Calculated properties

Crystal  Symmetry  Case  Method  Total magnetization of the cell [μ_B]  Maximum spin magnetic moment on a single atom [μ_B]
SnSiO4  Cmmm  N substituting for O (3-fold site), 1 in 16  PBE  1  0.856